| crystal | space group | case | theory | result |
|---|---|---|---|---|
| Au2MoO4 | P4/nbm | - | r2SCAN meta-GGA | average volume per atom 15.3 A^3/atom |
| BeCO3 | P63/m | - | r2SCAN+rVV10 | ρ 2.07 g/cm3; cohesive energy of the solid 5.92 eV/atom |
| LaNbO4 | I41/amd | (100) surface | r2SCAN+rVV10 | ionisation energy 7.30 eV |
| Zn₂Ba₈Li₆NF₂₃ | No. 139 | - | r2SCAN meta-GGA | average volume per atom 13.2 A^3/atom |